First-principles data

LDA gives ordered RbInAs0.75P0.25 (P1) (keeping the K4In4As3P lattice) a calculated bandgap energy of 0.43 eV.

HSE06 predicts that MgZrTe2 (P63/mmc) has a calculated bandgap energy of 0.47 eV.

GLLB-SC predicts that AlBN2 (P-4m2) has a calculated bandgap energy of 4.81 eV.

PBEsol predicts that Hf4Ir (Ibam) (keeping the Hf4Co lattice) has a calculated bandgap energy of 0.00 eV.

rVV10 predicts that Hf2NbSnS8 (P2/m) (uniaxial strain ε = -1% along [001]) has a calculated bandgap energy of 0.00 eV.

HSE06 gives Cs2UO4 (Cmmm) (uniaxial strain ε = +1% along [100]) a calculated bandgap energy of 3.92 eV.

TM gives ordered Rb0.5K0.5ScS2 (P-6m2) a calculated bandgap energy of 1.85 eV.

PBEsol gives La4NiPdN4 (Cmmm) (+3.6% (001) biaxial strain) a calculated bandgap energy of 0.00 eV.

HSE06+D3 gives SnF4 (C2/c) (at 2 GPa) a calculated bandgap energy of 5.51 eV.

M05-2X predicts that MoF6 (Pnma) (uniaxial strain ε = +1.5% along [001]) has a calculated bandgap energy of 9.64 eV.

HSE06 gives Li3AgAl4O8 (R-3m) a calculated bandgap energy of 5.27 eV.

PBEsol predicts that RuCoPbO6 (P312) (uniaxial strain ε = -2.25% along [0001]) has a calculated bandgap energy of 0.00 eV.